{"compound": "Ca-Y-Pd-Au compound CaYPd6Au4", "space_group": "Immm", "method": "hybrid DFT (HSE06)", "remark": "doubtful: the cell and its end members may not have kept one structure", "energy relative to the composition-weighted average of CaPd3Au2 and YPd3Au2 in their P6/mmm forms [meV/atom]": -3.122}